## monoclinic strontium hafnium ruthenium silicide (SrHfRu4Si4) (space group #12), (010) biaxial strain, ε = -0.8%
PBEsol results
longest Hf bond length in the first coordination shell: 3.465 Å
strain perpendicular to the (010) plane: 0.726 %

## CrB-type HfAl (space group Cmcm)
r2SCAN results
longest Hf bond length in the first coordination shell: 3.276 Å

## Hf2SnGeO8 (space group Immm), +0.5% biaxial strain in the (100) plane
r2SCAN results
longest Hf bond length in the first coordination shell: 2.109 Å
strain perpendicular to the (100) plane: -0.305 %

## monoclinic hafnium tin nitride (Hf5SnN6) (space group #12), (010) biaxial strain, ε = +1.2%
PBEsol results
longest Hf bond length in the first coordination shell: 2.334 Å
strain perpendicular to the (010) plane: -0.841 %

## HfZr3N4 (space group C2/m), +1.2% uniaxial strain along [100]
PBEsol results
longest Hf bond length in the first coordination shell: 2.277 Å
average Poisson strain: -0.349 %

## monoclinic TiHf2GeSi4 (space group #6), +1.2% [010] uniaxial strain
PBE results
longest Hf bond length in the first coordination shell: 3.119 Å
average Poisson strain: -0.368 %

## orthorhombic HfAg5Sn2 intermetallic (space group #25), (100) biaxial strain, ε = +1%
r2SCAN results
longest Hf bond length in the first coordination shell: 3.326 Å
strain perpendicular to the (100) plane: -0.922 %

## monoclinic hafnium trisulfide (space group #11), -3% [001] uniaxial strain
PBE+D3(BJ) results
longest Hf bond length in the first coordination shell: 2.678 Å
average Poisson strain: 0.437 %

## orthorhombic potassium bismuth hafnium oxide (KBiHf2O6) (space group #38), P = 5 GPa
PBEsol results
longest Hf bond length in the first coordination shell: 2.107 Å
relative volume change: -3.067 %

## orthorhombic hafnium titanium silicide (HfTi3Si4) (space group #47), (001) biaxial strain, ε = +4.5%
r2SCAN results
longest Hf bond length in the first coordination shell: 2.960 Å
strain perpendicular to the (001) plane: -3.934 %

## orthorhombic hafnium titanium nitride (Hf2Ti3N5) (space group #71), (010) biaxial strain, ε = -1.5%
PBEsol results
longest Hf bond length in the first coordination shell: 2.209 Å
strain perpendicular to the (010) plane: 0.549 %

## orthorhombic hafnium titanium boride (Hf3TiB4) (space group #65), P = 3 GPa
PBEsol results
longest Hf bond length in the first coordination shell: 2.418 Å
relative volume change: -1.601 %